alpha-quartz GeO$_2$ (P3$_1$21, no. 152), point defect P$_{O}$; G0W0@r2SCAN + r2SCAN relaxation energies (remark: an unsure finite-size correction; the host's gap may be too narrow; not converged with the cell's size; not checked against measurements); transition level above valence band (+4/+3): 1.26 eV
GeH4 adsorbed on Si0.5Ge0.5(100)-(2×1), with one Cl on each dimer atom, coverage 0.82 per nm², intact; r2SCAN+rVV10 (remark: one random arrangement of the alloy); shortest nonbonded distance from adsorbate Ge to surface Cl: 3.68 Å; largest change in Ge-H bond length on adsorption: 0.002 Å
non-crystalline InGaZnO$_4$, O atom (neighbours Ga at 1.91 Å (which has 5 O), Zn at 2.01 Å (4 O), In at 2.17 Å (5 O), In at 2.21 Å (5 O); 2.6 Å from the defect) at an O vacancy (charge +2; the missing O was bonded to 2 In, 1 Ga and 1 Zn; nearest metals In at 2.3 Å, Zn at 2.4 Å, In at 2.5 Å, Ga at 2.8 Å and Zn at 3.3 Å); HSE06 on r2SCAN geometries (remark: such values missed their lab check; a learned potential made the glass); quadrupole coupling C_Q of ¹⁷O: 2.70 MHz; field-gradient asymmetry η: 0.25
Si, (B$_{Si}$ + Zn$_{Si}$) complex, charge 0, spin 1/2, about Cs symmetry, nucleus: Si with 4 Si at 2.35 to 2.36 Å, 3.79 Å from the atom with the most spin, mean of 2 alike; DD-PBE0 on HSE06 geometries (remark: the ground state is unsure; probably depends on the cell's size; the isotropic part lacks core polarization); isotropic ²⁹Si hyperfine coupling a: -4.41 MHz; axial ²⁹Si hyperfine coupling b (A∥ = a + 2b): -2.50 MHz
PH3 adsorbed on amorphous SiO2 with 4.1 F per nm², coverage 0.69 per nm², intact; rev-vdW-DF2//r2SCAN+rVV10 (remark: not checked against measurements; one small patch, and a learned potential made the glass; the surface is metastable, as it has a lower form); adsorption energy (negative if bound): -0.26 eV
ZnO, (Sn$_{Zn}$ + V$_{Zn}$) complex, charge +2, spin 1, about Cs symmetry, nucleus: O with 4 Zn at 1.95 to 1.99 Å, 3.02 Å from the atom with the most spin, mean of 2 alike; HSE; isotropic ¹⁷O hyperfine coupling a: -2.03 MHz; axial ¹⁷O hyperfine coupling b (A∥ = a + 2b): -2.91 MHz; quadrupole coupling eQVzz/h of ¹⁷O: -0.61 MHz; field-gradient asymmetry η: 0.52; net spin on the atom (in its Voronoi cell): 0.031 electrons; net s spin on the atom (in its PAW sphere): 0.001 electrons
H_i in a-In-Ga-Zn-O (In:Ga:Zn = 1:2:1), charge -1, with H bonded to Zn at 1.60 Å, Zn at 1.77 Å, and 2.62 Å from the nearest O; r²SCAN (remark: a learned potential made the glass; this method's wavenumbers just missed their lab check); highest harmonic wavenumber of H: 1732 cm-1; Bader charge of H: -0.44 e
breakup of a free Li(O$_2$CH) molecule into atomic lithium and O$_2$CH⁻ on electron capture; PBE0-D3(BJ)//ωB97X-D3(BJ) (remark: not checked against measurements); thermochemical threshold energy at 0 K: 1.72 eV
amorphous Al2O3 with 7.2 OH per nm², reaction CHO2* + H2 → HCOOH + H* at a full inhibitor layer of HCOOH (bound by HCOOH + OH* → CHO2* + H2O; 4.5 per nm²), 1.11 nm² cell; rev-vdW-DF2//r2SCAN+rVV10 (remark: r2SCAN+rVV10 missed its lab check on layers' densities and losses; one patch of a glass that a learned potential made; the slab has a lower form); activation barrier (from the adsorbed state): 1.51 eV; transition-state energy (relative to the separated reactants): 1.42 eV; reaction energy (from the separated reactants to the adsorbed products): 1.20 eV; reaction energy (from the separated reactants to the separated products): 2.13 eV; desorption energy of the gaseous product: 0.94 eV
a-In–Ga–Zn–O with cation ratio In:Ga:Zn = 2:1:1, O atom (bonded to 3 In; 3.24 Å from the defect) at an O vacancy (charge +2; the missing O was bonded to 2 In and 1 Ga; nearest metals In at 2.3 Å, Ga at 2.4 Å, In at 2.4 Å, In at 2.7 Å and Ga at 3.5 Å); LAK on r2SCAN geometries (remark: such values missed their lab check; a learned potential made the glass; includes a lasting rearrangement of the glass); quadrupole coupling C_Q of ¹⁷O: 3.26 MHz
reaction Co(CH3C(O)CHC(CH2)O)(acac)2* → Co(acac)2* + CH3C(O)CHC(CH2)O* on Co/Si-terminated CoSi(100), acac: acetylacetonate; harmonic transition-state theory on r2SCAN+rVV10//rev-vdW-DF2 (remark: the same calculation in rev-vdW-DF2 missed its lab check on barriers; the energy of spin polarization is rev-vdW-DF2's; may be too high, as its change with spin is borrowed; the barrier may be too low, as DFT didn't follow the whole path; the barrier may be far too high, as the path may not begin at the reactant's lowest pose; the slab's lower magnetic state isn't used); log10 of the forward rate constant in s⁻¹ (200 °C): 3.5; log10 of the forward rate constant in s⁻¹ (300 °C): 5.4; log10 of the forward rate constant in s⁻¹ (400 °C): 6.8; log10 of the backward rate constant in s⁻¹ (300 °C, per site at unit coverages): 1.1
slab model of the tetragonal HfO$_2$ (101) surface (P42/nmc, free-standing, 4 cation layers), indexed on a 3.6 × 3.6 × 5.2 Å cell, bare; r2SCAN+rVV10 (remark: not checked against measurements); spacing between cation layers 1 and 2 (counted from the surface, mean of both faces): 2.874 Å; spacing between cation layers 2 and 3 (counted from the surface, mean of both faces): 2.923 Å
beta-Ga$_2$O$_3$ (C2/m, no. 12), point defect Fe$_{Ga}$, octahedral Ga site, neutral, 5 unpaired electrons, 1e20 defects/cm³, averaged over directions; r2SCAN + T-matrix and Boltzmann transport (remark: this method missed its lab check; leaves out scattering by the defect's spin or reorientation; the change in the bonds probably reaches beyond the atoms calculated); lattice thermal conductivity at 300 K (free paths limited by boundaries to 20 nm): 6.13 W/(m K); lattice thermal conductivity at 300 K (free paths limited by boundaries to 100 nm): 10.2 W/(m K); lattice thermal conductivity at 300 K (free paths limited by boundaries to 1000 nm): 15.4 W/(m K)
bare Ru(0001), reaction Ru(tmm)(CO)3 → Ru(tmm)(CO)2* + CO* (Ru(tmm)(CO)3 = tricarbonyl(trimethylenemethane)ruthenium) at a full inhibitor layer of CF3COOH (bound by CF3COOH → C2O2F3* + ½ H2; 6.3 per nm²), 1.57 nm² cell; rev-vdW-DF2//r2SCAN+rVV10 (remark: not checked against measurements; a structure isn't fully relaxed; a surface atom is drawn up, over an unknown barrier; its electronic state is in doubt; other bonds change too; the inhibitors move aside, over an unknown barrier; the top may be a constrained point on the way into the layer); transition-state energy (relative to the separated reactants): 5.94 eV; shift of the transition-state energy by the inhibitor (inhibited less uninhibited surface, each at its best site): 9.28 eV
[Cu(CO$_3$)(H$_2$O)$_4$] in aqueous solution, distorted octahedral, doublet, ligand bound by 2 O; ligand, in any protonation state: carbonate; B3LYP-D4/C-PCM with no outer waters; O-H bond length of the most positive H: 0.972 Å; zero-point energy: 293.9 kJ/mol; coordination number of Cu: 6
gaseous HfI(NMe2)⁻, doublet, anion of: (dimethylamido)iodohafnium; ωB97X-D3(BJ); Hirshfeld charge on the Hf atom: -0.17 e; Hirshfeld charge on the I atom: -0.43 e; Hirshfeld charge on the dimethylamido ligand: -0.40 e; Hirshfeld spin population on the Hf atom: 0.97; Hirshfeld spin population on the I atom: 0.01; Hirshfeld spin population on the dimethylamido ligand: 0.02